formula; symmetry; case; functional; remark; result
non-crystalline In–Ga–Zn oxide with [In]:[Ga]:[Zn] = 5:1:6; -; "Zn atom (neighbours O at 1.94, 1.98 and 2.01 Å; H at 1.71 Å; nearest metal Zn at 3.01 Å; 1.71 Å from the defect) at an O vacancy holding two H (charge +2; as one H on metal and a hydroxyl; the missing O was bonded to 4 Zn; nearest metals Zn at 1.9 Å, Zn at 1.9 Å, Zn at 2.0 Å, Zn at 2.0 Å and Ga at 3.6 Å)"; r2SCAN ΔSCF; "not checked against measurements; a learned potential made the glass; without the cell's charged background, about 0.2 eV higher per unit of positive charge"; Zn 2p XPS binding energy shift vs. the mean over Zn atoms in the defect-free film 0.38 eV
Si (elemental silicon); Fd-3m, cubic; W dopant on the Si lattice site at the Shockley partial with 30° between its line and Burgers vector, Burgers vector 1/6⟨112⟩, line along ⟨110⟩, glide plane (111), core structure: glide set, with its core atoms paired along the line, one defect per 15.4 Å of line; DFT (r2SCAN); not checked against measurements; "charge transition level ε(+1/0) at the dislocation core, relative to the bulk VBM 0.29 eV; charge transition level ε(0/-1) at the dislocation core, relative to the bulk VBM 0.56 eV"
amorphous SiO2 with 4.1 F atoms/nm²; -; C atom (bonded to 3 H and C) of intact adsorbed BuPO3H2, surface concentration Γ = 0.69 nm⁻²; HSE06 ΔSCF on r2SCAN+rVV10 geometries; "its lab check passed, but had no case like this; one small patch, and a learned potential made the glass; the surface is metastable, as it has a lower form"; C 1s binding energy (referenced to the vacuum level of the adsorbate-free surface, calibrated to one measured line) 290.64 eV
gallium and vanadium co-doped tetragonal-phase HfO2 (P42/nmc), at 9.38% and 9.38% of cation sites, respectively; -; relaxed lattice parameters and positions (zero stress), one Hf26Ga3V3O64 SQS, no configurational averaging; r2SCAN+rVV10; "not checked against measurements; the tetragonal cell is distorted, and is tetragonal only on average"; tr(ε∞)/3 4.89
gaseous Ti(OiPr)3; -; name: triisopropoxotitanium; G0W0@ωB97X-D3(BJ)//ωB97X-D3(BJ); not checked against measurements; "IE of occupied level 7, numbered from the top with degenerate levels merged 12.9 eV; IE of occupied level 8, numbered from the top with degenerate levels merged 13.3 eV; IE of occupied level 9, numbered from the top with degenerate levels merged 13.7 eV; IE of occupied level 10, numbered from the top with degenerate levels merged 13.7 eV; IE of occupied level 11, numbered from the top with degenerate levels merged 14.7 eV; IE of occupied level 12, numbered from the top with degenerate levels merged 15.3 eV"
indium zinc oxide (amorphous, 2 In per 1 Zn); -; "O atom (of a hydroxyl; neighbours In at 2.21 Å (which has 6 O), In at 2.27 Å (5 O); H at 0.970 Å; 0.97 Å from the defect) at interstitial H (charge -1; as a hydroxyl; nearest metals Zn at 2.3 Å, In at 2.5 Å, In at 2.7 Å, In at 2.8 Å and In at 2.9 Å)"; HSE06 ΔSCF on r2SCAN geometries; "a learned potential made the glass; it may ionize in a larger cell; metals trap two of the electrons, and in HSE06 such forms are almost never as stable as charge +1; without the cell's charged background, about 0.2 eV higher per unit of positive charge"; O 1s XPS binding energy shift vs. the mean over O atoms in the defect-free film 1.06 eV
a 6-layer stack of MoS2 in AbA BcB CaC AbA CaC BcB stacking; -; sites lettered from the bottom, anions in capitals; optB86b-vdW; "not checked against measurements; this method probably binds layers somewhat too strongly"; binding energy per interface between layers 25.24 meV Å⁻²
the gas-phase abstraction AlH(CH3)2 + Br → AlH(CH2)(CH3) + HBr; -; -; ωB97M-V//ωB97X-D3(BJ); "this method missed its lab check on activation energies; the saddle lies below the separated products"; enthalpy of activation at 298 K (doublet pathway, from separated reactants) 33.8 kJ mol⁻¹
NH2 adsorbate on c(2×2) Cl/Cu(100), 0.5 ML Cl at fourfold hollows; -; molecular adsorption, coverage 0.99 nm⁻²; rev-vdW-DF2; "not checked against measurements; a bond of the surface opens"; E_ads (negative for stable adsorption) -1.40 eV
Ge(110) with a monolayer of H (one on each outermost Ge atom); -; etch step Cl2(g) → Cl (on a further Ge) + Cl (on the site's own Ge and its neighbour Ge), with the surface's Ge-Ge and Ge-Ge (the named bond) parted (the first reaction of Cl2 near the Ge-Ge chain bond of (*Ge)(*GeH)2GeCl), simulation box with 1.36 nm² in-plane area; transition-state theory on RPBE//r2SCAN+rVV10; "r2SCAN+rVV10 missed its lab check on barriers; another bond may react more easily"; "log₁₀[r(1 Torr, 25 °C)/s⁻¹] for reaction from the gas phase (r per free site) -11.0; log₁₀[r(1 Torr, 250 °C)/s⁻¹] for reaction from the gas phase (r per free site) -5.0; log₁₀[r(1 Torr, 600 °C)/s⁻¹] for reaction from the gas phase (r per free site) -1.7"
a-HfSiO4; -; reaction Hf-O + HBr → Hf-Br + H-O of one molecule with one Hf-O bond, in the product state for one representative 2.17 Å Hf–O bond, attacked Hf initially coordinated by 6 O, leaving O by 3 Hf at 104° and 121° to that bond; r2SCAN+rVV10; "a learned potential made the glass; other bonds change too; the molecule falls apart with no barrier"; "Hf–O distance (attacked atom to leaving atom) 2.69 angstrom; distance of the molecule's bromine atom from the attacked hafnium atom 2.89 angstrom; r(Br_mol···H_transferred) 2.05 angstrom; distance between the leaving-group oxygen and the transferring hydrogen 0.99 angstrom"
non-crystalline In–Ga–Zn oxide with [In]:[Ga]:[Zn] = 3:2:1; -; O atom (bonded to 2 In, 1 Ga and 1 Zn at 1.90 to 2.27 Å), defect-free quenched configuration #3; r2SCAN with semicore states; "such values missed their lab check; a learned potential made the glass; the sign means little, as η is near 1"; ¹⁷O quadrupolar coupling constant C_Q 3.65 MHz
bare rutile TiO2(110); -; ordered monolayer of the carboxylic acid C11H5F17O2 (R-COOH → RCOO* + H*, R = 1H,1H,2H,2H-perfluorodecyl, H* on a surface anion), 2.61 molecules per nm², 1 per cell; rev-vdW-DF2; "not checked against measurements; sensitive to the slab's thickness"; "average reaction energy per adsorbate (uncoated surface and gas as reference, negative = favourable) -2.41 eV; ΔE_rxn per unit area (vs uncoated surface + gas, negative if exothermic) -6.3 eV/nm²"
amorphous SiO2 on amorphous InGaZnO4 (model 2); -; "O atom (bonded to 2 Ga at 1.90 to 1.94 Å, 1 In at 2.17 Å and 1 Zn at 2.28 Å; 2.9 Å from the defect's centre; 1.7 Å into the amorphous InGaZnO4 from the interface) at an O vacancy with added N (charge -1; 2.2 Å into the amorphous InGaZnO4 from the interface) in a stack"; r2SCAN ΔSCF on HSE06 geometries; "atoms' shifts narrowly missed their lab check; one small model of the interface; includes a wider rearrangement of the stack"; O 1s core-level shift (CLS) referenced to the same atom in the defect-free cell -0.66 eV
amorphous Ga-Zn oxide (Ga:Zn = 1:1); -; "Ga atom (bonded to 4 O; 3.72 Å from the defect) at interstitial H (charge +1; as a hydroxyl; nearest metals Ga at 2.4 Å, Zn at 2.4 Å, Ga at 2.7 Å, Ga at 2.7 Å and Zn at 2.9 Å)"; LAK on r2SCAN geometries; "such values missed their lab check; a learned potential made the glass; includes a lasting rearrangement of the glass"; ⁷¹Ga quadrupolar coupling constant C_Q -12.1 MHz
gallium zinc oxide (amorphous, 2 Ga per 1 Zn); -; "O atom (of a hydroxyl; neighbours Ga at 1.84 Å (which has 4 O), Zn at 1.89 Å (4 O); H at 0.987 Å; 0.99 Å from the defect) at interstitial H (charge +1; as a hydroxyl; nearest metals Zn at 2.4 Å, Ga at 2.5 Å, Ga at 2.8 Å, Ga at 2.8 Å and Ga at 2.9 Å)"; DFT (r2SCAN); "not checked against measurements; a learned potential made the glass; includes a lasting rearrangement of the glass; without the cell's charged background, about 0.2 eV higher per unit of positive charge; with the core hole its sign may differ"; "initial-state ΔBE(O 1s) vs. the O mean in the defect-free film 0.73 eV; O 1s binding energy shift in the initial-state approximation, relative to the same atom without the defect 0.97 eV"
ordered GeSe0.25S0.75; P-1, triclinic; Si-on-Se substitution (SiSe), ordered alloy, at the chemical-potential limit that minimizes the defect formation energy, μ_Si = -1.06 eV and μ_Se = -0.48 eV referenced to the elements; r2SCAN+rVV10 with HSE06 band edges; not checked against measurements; defect formation energy at mid-gap 2.81 eV
2H-aluminium nitride; -; Ti-on-Al substitution paired with a Ga-on-Al substitution (TiAl–GaAl), charge 0, spin 1/2, about C1 symmetry, nucleus: Ga with 4 N at 1.93 to 1.96 Å, part of the defect, 3.19 Å from the atom with the most spin; r2SCAN on HSE06 geometries; "the isotropic part lacks core polarization; in a test radical the isotropic part was over 25% off the all-electron value"; "isotropic hf interaction constant a of ⁶⁹Ga 77.4 MHz; dipolar hyperfine coupling T(⁶⁹Ga) (A∥ = A_iso + 2T) 3.52 MHz"
indium gallium oxide (amorphous, 1 In per 5 Ga); -; O atom (bonded to 3 In and 1 Ga at 1.89 to 2.33 Å), defect-free quenched configuration #7; r2SCAN with semicore states; "such values missed their lab check; a learned potential made the glass"; ¹⁷O quadrupolar coupling constant C_Q -2.19 MHz
product complex of the gas-phase ligand exchange Co(acac)2 + Si2H6 → CoH(acac) + CH3C(O)CHC(CH3)OSiH2SiH3; -; "quartet; acac: acetylacetonate"; ωB97X-D3(BJ); -; "relative entropy at 298 K and 1 bar (vs. separated reactants) -154.6 J/(mol K); Hirshfeld fragment charge (first reactant) 0.11 e; integrated spin density on the atoms of reactant 1 2.93"
monoclinic HfO2; P21/c; interstitial W, net spin 1 μB at charge +5 and 0 μB at charge +4; DD-r2SCAN; "the spin is unsure; an unsure charge correction; the host also self-traps holes; such barriers missed their lab check, and real ones can be far lower"; "classical h⁺ capture barrier (CCD curve crossing, q_initial = +4) 0.67 eV; activation barrier for capture of a hole at charge +4, Marcus model 0.61 eV"
gaseous Ge(SH)4; -; name: tetrakis(sulfanyl)germane; binary-encounter-Bethe (BEB) theory on Hartree-Fock orbitals with an ωB97M-V threshold; this method missed its lab check; maximum of the total ionization cross section σ_ion(E) for electron collisions 18.3 Å²
bare Pd(111) surface; -; "surface Pd atom (bonded to 9 Pd, and to Hf of the adsorbate; level with the adsorbate-free surface's top heavy atom; one of 3 alike) beside intact adsorbed HfCl4, surface concentration Γ = 0.95 nm⁻²"; r2SCAN ΔSCF on r2SCAN+rVV10 geometries; its lab check passed, but had no case like this; "Pd 3d5/2 core-level binding energy relative to EF (calibrated against one experimental peak) 335.28 eV; Pd 3d5/2 core-level shift with respect to the substrate line 0.19 eV; Pd 3d5/2 BE shift from the substrate line (initial-state part only) -0.26 eV; final-state component of the Pd 3d5/2 CLS (referenced to the substrate line) 0.45 eV"
corundum (aluminum(III) oxide); -; Ca-on-Al substitution (CaAl), charge +1, spin 1, about C1 symmetry, nucleus: Al with 6 O at 1.80 to 2.16 Å, 2.16 Å from the atom with the most spin; hybrid DFT (HSE06); the isotropic part lacks core polarization; "isotropic ²⁷Al HFCC -12.0 MHz; ²⁷Al dipolar hyperfine coupling b (A∥ = a_iso + 2b) 0.30 MHz"
c-boron nitride; -; Cr-on-B substitution (CrB), charge -1, spin 2, about Cs symmetry, nucleus: N with 3 B at 1.50 to 1.51 Å and 1 Cr at 1.84 Å, 1.84 Å from the atom with the most spin; DD-PBE0 on HSE06 geometries; -; "a_iso(¹⁴N) -2.98 MHz; dipolar hyperfine coupling T of ¹⁴N (A∥ = A_iso + 2T) -0.41 MHz; ¹⁴N NQCC -1.89 MHz; Voronoi spin population of the atom 0.027 electrons"
Si3H8* → SiH3SiH2SiH2* + H* on Si-terminated HfSi(210) (b < c < a); -; -; optB88-vdW//rev-vdW-DF2; "not checked against measurements; an adsorbate has partly split"; reaction energy at infinite separation of the adsorbed species -0.28 eV
cassiterite (tin(IV) oxide); -; Co-on-Sn substitution (CoSn), total magnetic moment 1 μB for q = 0 and 2 μB for q = -1, metastable configuration at q = -1; DFT (r2SCAN); "a lower electronic state was found; such values missed their lab check"; "structural relaxation energy of the q = 0 state from the atomic positions of the q = -1 state 0.78 eV; dimensionless Huang–Rhys coupling constant S for the defect relaxing in charge state 0 from its charge -1 geometry 14; accepting-mode phonon energy ħΩ for charge state 0, along the 0/-1 configuration coordinate 48 meV; structural relaxation energy of the q = -1 state from the atomic positions of the q = 0 state 0.83 eV; dimensionless Huang–Rhys coupling constant S for the defect relaxing in charge state -1 from its charge 0 geometry 15; accepting-mode phonon energy ħΩ for charge state -1, along the 0/-1 configuration coordinate 48 meV"
intermediate of the gas-phase ligand exchange Co(Me-amd)2 + Zn(C2H5)2 → Co(Me-amd)(C2H5) + Zn(Me-amd)(C2H5); -; "quartet, with both the old and the new bonds; Me-amd: N,N'-dimethylacetamidinate"; ωB97X-D3(BJ); -; integrated spin density on the atoms of reactant 1 2.85
Al7BN8; Cm, monoclinic; Gd-on-Al substitution (GdAl), ordered compound, not a random alloy, Wyckoff site 4b, 4 × N at d_avg = 1.90 Å; G0W0@r2SCAN + r2SCAN relaxation energies; "the carriers may be the host's own; the host's gap may be too narrow; not converged with the cell's size; not checked against measurements; 4f levels left out"; "transition level (0/2+) above Ev 0.89 eV; acceptor level (1-/0) above Ev 4.77 eV"
interstitial O in amorphous In-Ga-Zn oxide (In:Ga:Zn = 2:1:2); -; at a site where it rests at charge 0 as a peroxide ion, with O bonded to Ga at 1.97 Å, In at 2.24 Å, and O bonded to Zn at 1.98 Å, Zn at 2.00 Å, Zn at 2.43 Å, Fermi level at the conduction band minimum, against ½O2; HSE06 (relaxed in HSE06); "a learned potential made the glass; not checked against measurements, and a related check on crystals missed; one site in one model; includes a lasting rearrangement of the glass"; "ΔEf (charge 0) 0.80 eV; ΔEf (charge -1) 0.38 eV"
missing W atom near the interface between an h-BN overlayer and monolayer WSe2; -; monolayer WSe2 side of interface 2, 3.2 Å in, site with 6 Se neighbours; HISS; "one site in one model; shallow levels aren't counted; includes a wider rearrangement of the stack; the carrier is trapped on other atoms nearby"; "stable charge q (EF at the ML WSe2 VBM) 1 e; lowest-energy charge state when the Fermi level is at the conduction band edge of the WSe2 monolayer -2 e"
amorphous InGaZnO4 with a surface OH density of 6.9 nm⁻²; -; reaction OH* + EtOH → OEt* + H2O (surface group's replacement), simulation box cross-sectional area: 1.16 nm2; r2SCAN+rVV10; one patch of a glass that a learned potential made; product bond length r(Ga–O) for the newly formed bond 2.15 angstrom